DFT-r2SCAN gives FePt8 (I4/mmm) a saturation magnetisation μ_0M_s of 0.51 T and a P(EF) of 4 %. DFT-r2SCAN predicts that Ca2Pt4InGa3 (P-4m2) has a Re εr at 633 nm wavelength of -13 and an imaginary part of the dielectric function at 633 nm of 18.